Calculated properties

| Crystal | Symmetry | Case | Theory | Remark | Result | observed |
|---|---|---|---|---|---|---|
| VNbC (11-20) surface | No. 156 | 6.0 Å thin film | LDA | - | density of states within about 0.2 eV of the Fermi level 1.002 states/eV per atom | - |
| VS₂ | No. 166 | ultrathin sheet, 1-layer | PBE+D3(BJ) | - | density of states within about 0.2 eV of the Fermi level 0.784 states/eV per atom | - |
| CdI2-type MgI₂ | - | ultrathin sheet, 4 monolayers | LDA | - | ionization energy 6.44 eV | - |
| GeSb₂Se₄ | No. 160 | ultrathin sheet, 1-layer | RPBE | doubtful: the gap is so narrow that the bands may be crossed or inverted | calculated band gap 0.12 eV | - |
| Mg₃NP (100) surface | No. 62 | 8.9 Å thin film | GGA-PBE | - | electron affinity 2.40 eV | - |
| Cs2Pb2Br5Cl | I4/mmm | - | r²SCAN | - | formation energy -1.62 eV/atom | - |
| zinc-blende SiC | - | B_{C} defect, substituted fraction x = 1/27 | GGA-PBEsol | - | substitution energy 2.26 eV | - |
| elpasolite YNaCs₂F₆ | No. 225 | V_{Cs} (q = 0) defect, 30-atom supercell | GGA-PBE | - | net spin moment of the cell 1 μB; largest spin moment on one atom 0.076 μB | - |
| Ta2WMoN4 | P-6m2 | neutral Mo vacancy, 32-atom cell | LDA | - | density of states within about 0.4 eV of the Fermi level 0.368 states/eV per atom | - |
| GaN | - | thin film exposing the (10-10) face, ~14 Å thick | r²SCAN | - | ionization energy 5.89 eV | - |
| Zr₃ScSi₄ (100) surface | No. 44 | 3.8 Å thin film | PET-MAD-S 1.6 (machine-learned potential) | - | surface energy 2.27 J/m2 | - |
| Rb2GeSe3 | C2/m | I substituting for Se (site 1 of 3), 5.56% I | GGA-PBE | - | largest spin moment on one atom 0.185 μB | - |
| Al₂YInN₄ (11-20) surface | No. 156 | 6.8 Å thin film | PBE0@PBE | - | electron affinity 2.49 eV | - |
| LaRhGe3 | I4mm | (100) surface, 6.6 Å film | r²SCAN | - | work function 3.97 eV | - |
| ordered Hf₀.₅Zr₀.₅O₂ | - | thin film exposing the (010) face, ≈10-Å-thick layer with the outermost O substituted by Se, indices in the ordered crystal's lattice basis | GGA-PBEsol | - | calculated smallest direct gap 2.160 eV | - |
| CdSc₂S₄ | No. 141 | Cu_{Cd} defect, substituted fraction x = 1/4 | MACE-MPA-0 (machine-learned potential) | - | substitution energy 0.87 eV | - |
| δ-TiN | - | - | r²SCAN | - | density of states within about 0.4 eV of the Fermi level 0.401 states/eV per atom | - |
| ScBiO2Se | Cmcm | - | r²SCAN | doubtful: it includes the strain energy of another functional's geometry | formation energy -2.09 eV/atom | - |
| SnInAg | No. 156 | - | r²SCAN+D3(BJ) | doubtful: it includes the strain energy of another functional's geometry | formation energy 0.08 eV/atom | - |
| Ga2PAs | Pm | neutral P vacancy (site 2 of 3), 24-atom cell, from the pure elements | PET-OMAD-S (machine-learned potential) | - | formation energy 2.98 eV | - |
| Zr₂ScC₃ | No. 139 | Bᵢ (q = 0) defect, relative to the pure elements, supercell of 30 atoms | LDA | - | formation energy -0.10 eV | - |
| MnNb₂HfP₂ | No. 31 | - | GGA-PBEsol | - | formation energy -0.83 eV/atom | - |
| Zn₅CdS₃Se₃ | No. 8 | - | PET-OMAD-S (machine-learned potential) | - | formation energy -0.70 eV/atom | - |
| 2H-SnS2 | P-3m1 | sheet, 5 layers | PBE+D3(BJ) | - | mean distance to the nearest neighbour 2.580 Å; height between the outermost atoms 26.22 Å; mean spacing of the layers 5.814 Å | - |
| Nb₂HfSr₃O₉ | No. 65 | - | GGA-PBEsol | - | volume 13.2 Å³/atom | - |
| GaBAs₂ (11-20) surface | No. 160 | 7.4 Å thin film | RPBE | - | calculated band gap 0.65 eV | - |
| ordered BiSbS₀.₅Te₂.₅ | No. 6 | ultrathin sheet, 1-layer | PBE+D3 | doubtful | electron affinity 4.53 eV | - |
| ordered Hf₀.₂₅Zr₀.₇₅O₂ | No. 115 | - | PET-MAD-S 1.6 (machine-learned potential) | - | volume 11.3 Å³/atom | - |
| Cu₆Sr₂P₅ | No. 69 | - | r²SCAN | - | lattice constant a 5.784 Å; lattice constant b 5.787 Å; lattice constant c 24.54 Å | - |
| wurtzite ZnS (11-20) surface | - | 5.8 Å thin film | PBE+D3 | - | electron affinity 3.52 eV | ZnS (cubic, F-43m): electron affinity 3.9 eV (298 K) |
| 2H-WSSe | - | ultrathin sheet, 3 monolayers | GGA-PBE | doubtful | electron affinity 3.24 eV | - |
| ordered In₀.₂₅Sc₀.₇₅N | No. 25 | V_{N} (q = 0) defect (site 3 of 4), 32-atom supercell | GGA-PBE | doubtful | net spin moment of the cell 0.333 μB; largest spin moment on one atom 0.015 μB | - |